* the gas-phase reaction MoOCl4 + SiF(OSiH3)3 → Mo(OSi(OSiH3)3)Cl4F, second reactant: a molecular model of a fluoride; surface modeled: silica: PW6B95-D3(BJ)//ωB97X-D3(BJ) (remark: not checked against measurements) heat of reaction ΔH at 298 K 41.4 kJ mol⁻¹
* hydrolysis of the Sc–O bond in the Sc2O3 cluster model ScF2(H2O)-OSc(OH)2(H2O) by H2O in aqueous solution, 3 further explicit waters, in pure water, hydrolysis: LC-ωPBE-D3(BJ)/SMD//B3LYP-D4 (remark: this method missed its lab check; the change with temperature is unreliable; the metal has fewer neighbors than in many solids, so may react far more easily than its film; the metal may hold too few waters; ωB97M-V's barriers on metals are below measured ones; forms with a further bridge, which can be much lower, were left out) log10 of the Eyring rate constant per bond (s⁻¹) in pure water at 80 °C 4.9, log10 of the Eyring rate constant per bond (s⁻¹) in pure water at 160 °C 6.2